Computed values

single Mo-for-Ni substitution 4.0 Å under the mixed Ni–Si termination of NiSi(111), unit cell with b < a < c by rev-vdW-DF2 → h_Mo above the clean-surface top atomic plane -3.79 Å, Mo displacement from the ideal lattice site 0.25 Å, d_min(Mo–Si) 2.37 Å, d_min(Mo–Ni) 2.71 Å, net Bader charge of Mo 0.04 e, largest host-lattice atomic displacement u_max 0.26 Å